## amorphous Ga-Zn-O with Ga:Zn = 5:1, Ga atom (bonded to 4 O; 3.53 Å from the defect) at an O vacancy holding one H (charge +1; as H on metal; the missing O was bonded to 3 Ga; nearest metals Ga at 1.8 Å, Ga at 2.3 Å, Ga at 3.1 Å, Zn at 3.1 Å and Ga at 3.5 Å)
DFT-r2SCAN results
remark: such values missed their lab check; a learned potential made the glass
C_Q (e²qQ/h) of ⁷¹Ga: -22.5 MHz
ηQ: 0.83

## baddeleyite (zirconia), titanium-on-zirconium substitution next to a scandium-on-zirconium substitution, charge 0, spin 1/2, about C1 symmetry, nucleus: O with 2 Zr at 2.18 to 2.26 Å and 1 Sc at 2.19 Å, with the most spin
r2SCAN on HSE06 geometries results
remark: a lower, rearranged state exists
¹⁷O quadrupole coupling constant: -12.2 MHz
N↑ − N↓ in the atom's Voronoi cell: 0.706 electrons

## monolayer MoS₂ + 2.9 H/nm² adsorbed, 1.40 nm^2 surface supercell
RPBE//r2SCAN+rVV10 results
remark: a rebuilt layer, which a real surface needn't reach
ΔE_vac vs. the unmodified surface (referenced to the potential deep in the slab): -0.39 eV

## α-quartz silica (P3₂21, #154), sulfur-on-oxygen substitution next to a hafnium-on-silicon substitution, charge 0, atom: Hf with 3 O at 1.92 Å and 1 S at 2.37 Å, part of the defect
r2SCAN ΔSCF results
remark: such values missed their lab check, which had only other elements; the frozen core may make Hf's shifts 10 to 20% too large
Hf 4f BE shift referenced to the hafnium-on-silicon defect with charge 0: -0.18 eV
initial-state term of ΔEB(Hf 4f) (reference: Hf on the Si site, defect charge 0): 0.15 eV
final-state contribution to the Hf 4f core-level shift relative to Hf on the Si site in charge state 0: -0.33 eV

## gaseous Y(allyl)3, name: tris(allyl)yttrium
ωB97X-D3(BJ) results
ZPVE: 5.648 eV

## amorphous Ga-Zn-O with Ga:Zn = 1:5, Zn atom (bonded to 4 O; 3.74 Å from the defect) at interstitial H (charge -1; as H on metal; nearest metals Zn at 1.6 Å, Zn at 1.7 Å, Zn at 2.4 Å, Zn at 2.4 Å and Zn at 3.0 Å)
LAK on r2SCAN geometries results
remark: such values missed their lab check; a learned potential made the glass; usually not the lowest form at this charge
⁶⁷Zn quadrupole coupling constant (C_Q): 19.9 MHz

## zinc blende Zn0.67Mg0.33O with Se on 2.08% of the anion sites, stress-free, one quasi-random Zn32Mg16O47Se cell
DFT (LDA) results
remark: not checked against measurements
unit-cell parameter a: 4.518 angstrom

## zinc-blende SiC (3C, F-43m) with 3.12% Mn substitution on the C sublattice (1.5×10²¹ dopants/cm³), periodic array of neutral dopants, undoped r2SCAN lattice, site symmetry m, no SOC
HSE06 on r2SCAN geometries results
remark: not checked against measurements; another form is close in energy, and other methods may prefer it
calculated mean energy of the fourth-lowest minority-spin impurity band in the gap (above the valence band edge): 1.75 eV
calculated bottom of the fourth-lowest minority-spin impurity band in the gap (above the valence band edge): 1.65 eV
calculated top of the fourth-lowest minority-spin impurity band in the gap (above the valence band edge): 1.87 eV
filling of the fourth-lowest minority-spin impurity band in the gap: 100 %
share on Mn of the fourth-lowest minority-spin impurity band in the gap: 63 %
share on Mn's neighbors of the fourth-lowest minority-spin impurity band in the gap: 10 %

## reaction SiI₃* → SiI₂* + I* on Ni-terminated δ-Ni₂Si(100) (axes b < a < c) precovered with 13.4 Si per nm², cell cross-section 1.05 nm^2
rev-vdW-DF2 results
remark: this method missed its lab check on clean surfaces' barriers; the surface itself rearranges
ETS − EIS, with the adsorbed reactant as initial state: 0.49 eV
activation barrier for the back reaction starting from separately adsorbed products: 1.01 eV

## reaction Ru(dmbd)* → Ru* + dmbd* on Al/Ru-terminated RuAl(110), dmbd: 2,3-dimethylbutadiene
harmonic transition-state theory on optB88-vdW//rev-vdW-DF2 results
remark: the same calculation in rev-vdW-DF2 missed its lab check on barriers; a much lower path may exist; DFT didn't follow the whole path
log10 k_fwd (s⁻¹) at 200 °C: -1.8
log10 k_fwd (s⁻¹) at 300 °C: 0.3
log10 k_fwd (s⁻¹) at 400 °C: 1.9
log10 of the site-normalized backward rate constant in s⁻¹ at unit coverages, 300 °C: 3.3

## rupture of the Si–Si bond in SiF₃-SiH₃ (a cluster representing silicon) by hydrolysis in aqueous medium with NH₃ as promoter, 1 M etchant, 3 more waters treated explicitly, associative channel
ωB97M-V/SMD//B3LYP-D4 results
remark: this method missed its lab check; the change with temperature is unreliable
maximum Gibbs energy rise from the reactants or any minimum to a later transition state at 80 °C: 74.1 kJ mol⁻¹
base-10 logarithm of the per-bond Eyring rate in s⁻¹ at 80 °C and an etchant concentration of 1 mol L⁻¹: 1.9

## reaction Ir(CH2CHCHCH2)(Cp)* → Ir(CH2CHCCH2)(Cp)* + H* on Ir(211) precovered with 5.5 H per nm², cell cross-section 1.82 nm^2
optB88-vdW//rev-vdW-DF2 results
remark: the same calculation in rev-vdW-DF2 missed its lab check on clean surfaces' barriers
ETS − EIS, with the adsorbed reactant as initial state: 0.92 eV
saddle-point energy with respect to the gaseous reactant: -2.38 eV

## the reaction SiH2I2* → SiHI2* + H* on Si-terminated MnP-type RhSi(011) (axes b < a < c) precovered with 10.1 F per nm², 1.58 nm² cell
harmonic transition-state theory on r2SCAN+rVV10//rev-vdW-DF2 results
remark: the same calculation in rev-vdW-DF2 missed its lab check on clean surfaces' barriers; the layer has a lower arrangement that the search missed; the barrier may be too high, as the path starts above the reactants' lowest state; the surface itself rearranges; counts from the reactant's rearranged layer; the top may be too high, as its layer is in a higher form than the reactant's; may include a further rebuilding of the surface
log10(sr) at 300 °C, with sr the reactive sticking coefficient without blocking by the layer: -13.3

## Si₃H₈* → SiH₃SiH₂SiH₂* + H* over Si-terminated tetragonal MoSi₂(112) in the presence of 4.0 N(CH₃)₂ per nm², cell cross-section 1.24 nm^2
optB88-vdW//rev-vdW-DF2 results
remark: not checked against measurements
ΔE of reaction with adsorbates at infinite separation: -0.44 eV

## hydroxylated cubic bixbyite In₂O₃(111) (3.4 bridging OH/nm²), Si atom (in C3H9Si; bonded to 3 C, and to O of the surface) of reacted SiMe3Cl (split into C3H9Si (on O) and Cl (on In)), 0.56 nm⁻² coverage
HSE06 ΔSCF on r2SCAN+rVV10 geometries results
remark: its lab check passed, but had no case like this; other products may be lower
Si 2p3/2 BE (vs. E_vac of the adsorbate-free surface, one-point calibration to experiment): 104.26 eV

## hafnium silicate (I4₁/amd, #141), iron-on-hafnium substitution, charge -1, spin 5/2, about D2d symmetry, nucleus: Fe with 8 O at 2.07 to 2.32 Å, part of the defect and with the most spin
DFT-HSE06 results
N↑ − N↓ in the atom's Voronoi cell: 4.373 electrons
s contribution to the site's PAW-sphere spin magnetisation: 0.014 electrons
net p-electron spin within the atom's projector augmented-wave sphere: 0.014 electrons
d contribution to the site's PAW-sphere spin magnetisation: 4.302 electrons